Calculated properties

1. amorphous 1:3:2 indium-gallium-zinc oxide, O atom (bonded to 2 In and 1 Zn at 2.00 to 2.04 Å), defect-free quenched configuration #6: LAK on r2SCAN geometries (remark: such values missed their lab check; a learned potential made the glass) quadrupole coupling C_Q of ¹⁷O 5.17 MHz